Calculated properties

formula & symmetry & method & result \\
\hline
intermetallic Y$_{2}$PtGa$_{8}$ & P4/mmm & r2SCAN & Drude plasma energy ħΩ_p 5.30 eV; √⟨v_F²⟩ 7.80 ×10⁵ m/s; figure of merit ρ$_{0λ}$ 14.4 ×10⁻¹⁶ Ω m²; lowest free-carrier plasma energy 3.71 eV; maximum plasma frequency 5.94 eV; ρ × λ (best axis) 11.8 ×10⁻¹⁶ Ω m² \\
SiO$_{2}$ & I-4 & r2SCAN & m$_{e}$* (DOS) 0.58 mₑ; effective density of states for electrons at T = 300 K 1.1e+19 cm^-3; energy separation between the two lowest conduction bands 2.88 eV; effective mass of a hole (m*$_{h}$) 9.5 mₑ; hole DOS effective mass 13 mₑ; N$_{v}$ at 300 K 1.1e+21 cm^-3 \\
Ni4SnSe8 & F-43m & r2SCAN & magnetic moment 0.00 μ_B/atom \\
barium cadmium bromide (Ba$_{2}$CdBr$_{6}$) & P2$_{1}$/c & r2SCAN+rVV10 & electric field gradient V$_{zz}$ at Ba 3.56 ×10²¹ V/m²; quadrupole asymmetry parameter for barium 0.94; magnitude of e²qQ/h at the Ba site 20.3 MHz; highest nuclear quadrupole resonance frequency of barium 11.6 MHz; electric field gradient V$_{zz}$ at Cd 4.78 ×10²¹ V/m²; quadrupole asymmetry parameter for cadmium 1 \\
intermetallic Fe$_{3}$RhIr$_{12}$ & P4/mmm & r2SCAN & average Fe Bader charge 0.91 e; average Rh Bader charge 0.19 e; average Ir Bader charge -0.24 e \\
CsBiBrF3 & C2/m & r2SCAN & m$_{e}$* (8° from [001]) 0.89 mₑ; electron effective mass along the b axis 1.4 mₑ; electron effective mass at 8° from the normal to the bc plane 2.7 mₑ \\
titanium tungsten oxide (Ti$_{3}$W$_{2}$O$_{12}$) & Pbcn & r2SCAN & band gap pressure coefficient 40.1 meV/GPa; calculated bandgap volume deformation potential α$_{V}$ -2.30 eV; calculated direct-gap volume deformation potential a$_{V}$ -3.09 eV; bulk modulus under hydrostatic loading 57.5 GPa \\
Sc$_{6}$P$_{2}$N & P2$_{1}$/c & r2SCAN & second-order elastic constant C$_{46}$ -2.6 GPa \\
Y$_{3}$Mg$_{3}$PtCuGa & P-6 & r2SCAN & second-order elastic constant C$_{11}$ 95.7 GPa; second-order elastic constant C$_{12}$ 45.2 GPa; second-order elastic constant C$_{13}$ 64.5 GPa; second-order elastic constant C$_{33}$ 94.7 GPa; second-order elastic constant C$_{44}$ 48.5 GPa \\
FeCo6Ga3 & P21/m & r2SCAN & electric field gradient V$_{zz}$ at Fe 1.53 ×10²¹ V/m²; quadrupole asymmetry parameter for iron 0.13 \\
intermetallic CeEuAu$_{2}$ & P2$_{1}$/m & r2SCAN & magnetic moment 2.12 μ_B/atom \\
Sr2ZnSnS5 & Cmc21 & r2SCAN shifted to the HSE06 gap & zero-frequency electronic refractive index 2.42; clamped-ion dielectric permittivity ε(∞) 5.86; optical constant n at 589 nm 2.60; long-wavelength refractive-index anisotropy 0.033; birefringence at a wavelength of 589 nm 0.084; absorption threshold for vertical transitions at α = 1 μm⁻¹ 1.81 eV \\